Calculated properties

Compound  Space group  Functional  Electrons outside the atoms per formula unit
Th6Mn23-type Fe23Yb6  Fm-3m, no. 225  DFT-r2SCAN  0.03
NPtY3  Cmcm, no. 63  DFT-r2SCAN  0.06
Ti5Zr  Cmmm, no. 65  DFT-r2SCAN  0.33
GaOSc3  P63/mmc, no. 194  DFT-r2SCAN  0.07
Ba7Pt3  P63mc, no. 186  DFT-r2SCAN  0.08
Ti8Ni3Ru  P4/mmm  DFT-r2SCAN  0.66
PdPtTi4  P4/mmm, no. 123  DFT-r2SCAN  0.37
LaZr5  P-6m2  DFT-r2SCAN  0.24